Calculated properties

Compound	Method	Result
Hf_W–V_S complex in free-standing monolayer 2H-WS$_2$	r2SCAN+rVV10	thermodynamically stable charge state with the Fermi level at mid-gap -1 e
O on Se's site in free-standing monolayer WSe2 (2H) under 4% biaxial tension	rev-vdW-DF2	thermodynamically stable charge state with the Fermi level at mid-gap 0.00 e
Al substitutional at the Mo site of freestanding single-layer 2H-MoS$_2$	dielectric-dependent range-separated hybrid r2SCAN	thermodynamically stable charge state with the Fermi level at mid-gap 0.00 e; most positive thermodynamically stable charge 1 e; most negative stable charge state -2 e
Bi_ad on free-standing ML h-BN	HSE06	thermodynamically stable charge state with the Fermi level at mid-gap 0.00 e; most positive thermodynamically stable charge 1 e; most negative stable charge state -1 e
Hf on Te's site in free-standing monolayer 2H-MoTe2	r2SCAN+rVV10	thermodynamically stable charge state with the Fermi level at mid-gap 0.00 e
S adatom on a freestanding GaS monolayer	dielectric-dependent range-separated hybrid r2SCAN	thermodynamically stable charge state with the Fermi level at mid-gap 0.00 e; most positive thermodynamically stable charge 1 e; most negative stable charge state -1 e
substitutional C on the Se site in freestanding 1T-PtSe$_2$ monolayer	rev-vdW-DF2	thermodynamically stable charge state with the Fermi level at mid-gap 0.00 e
Re substitutional at the Mo site of freestanding single-layer 2H-MoSe$_2$	dielectric-dependent range-separated hybrid r2SCAN	thermodynamically stable charge state with the Fermi level at mid-gap 1 e; most positive thermodynamically stable charge 1 e; most negative stable charge state -1 e
Bi_Se point defect in suspended monolayer InSe	r2SCAN+rVV10	thermodynamically stable charge state with the Fermi level at mid-gap -1 e